Calculated properties

formula & symmetry & case & functional & remark & result & measured \\
\hline
Cd$_{2}$HgS$_{2}$Te & P3m1 & - & Stillinger-Weber (force field) & without LO-TO splitting & highest phonon wavenumber at q = 0 (without LO–TO splitting) 351 cm^-1 & - \\
CdSnSb$_{2}$ & R3m & (11$\bar{2}$0) facet, 4.7 Å thick film & PBE & - & surface energy per unit area 0.27 J/m^2 & - \\
L12 Au$_{3}$Ag & Pm$\bar{3}$m & (111) facet, 4.7 Å thick film & PBEsol & - & calculated E$_{g}$ 0.00 eV & - \\
AgBiMo2O8 & I-4 & - & PBE & - & density 6.332 g cm⁻³; mean distance to the closest neighbouring atom 1.912 Å; unit-cell parameter a 5.343 Å; lattice constant c 11.70 Å; average distance from Mo to its 4 nearest neighbors 1.791 Å & - \\
AsP & R3m & - & PBEsol & - & enthalpy of formation 0.03 eV atom⁻¹ & - \\
Zn3SO6 & R3 & - & PBEsol & - & unit-cell parameter a 5.029 Å; lattice constant c 13.75 Å & - \\
PbZrSe$_{3}$ & Cm & - & rev-vdW-DF2 & - & V/N 27.2 Å³/atom & - \\
Pd$_{2}$Ni$_{3}$ & I4/mmm & (110) facet, 5.7 Å thick film & PBE & - & D(E) averaged from about 0.2 eV below to about 0.2 eV above E$_{F}$ 1.692 states/eV per atom; spin polarization ratio near the Fermi energy -72.19 %; maximum atom-resolved spin moment 0.838 μ_B & - \\
Sn & Fm-3m & (111) surface, 11.2 Å film & PET-OMat-S (machine-learned potential) & - & surface energy per unit area 0.25 J/m^2 & Sn (phase not stated): mean surface energy = 0.68 J/m² (at melting point) \\
ordered In$_{0.5}$Al$_{0.5}$N & P3m1 & germanium at the indium position, ε$_{biaxial}$ = +1.5%, strain plane (0001) in the ordered-cell basis, doping level 1/9 & PBEsol & - & calculated widest gap in the density of states around E$_{F}$ 0.938 eV; calculated E$_{gap}$ (HOMO-LUMO) 0.000 eV & In0.5Al0.5N (alloy, wurtzite, P63mc): optical gap = 2.56 eV (film, sputtered on sapphire, degenerate n-type 10^20-10^21 cm-3, Burstein-Moss shifted) \\
Cu3AgO2 & R-3m & - & MACE-MPA-0 (machine-learned potential) & - & B$_{0}$ 72 GPa & - \\
GST124 & R$\bar{3}$m & neutral antimony vacancy defect, 28-atom cell, μ$_{i}$ = μ$_{i}$(pure element) & PET-OMat-S (machine-learned potential) & - & formation energy 0.25 eV & - \\
ScInN2 & Pmmn & - & PBEsol & - & B$_{0}$ 194 GPa & - \\
NiAs-type nickel bismuthide & - & arsenic at the bismuth position, 1/16 substitution & PBEsol & - & D(E) averaged from about 0.4 eV below to about 0.4 eV above E$_{F}$ 0.602 states/eV per atom & - \\
HfMoO$_{5}$ & Cm & - & r2SCAN & - & V/N 14.2 Å³/atom & - \\
HfZrTi2O8 & I-4 & - & PBE & - & enthalpy of formation -3.22 eV atom⁻¹ & - \\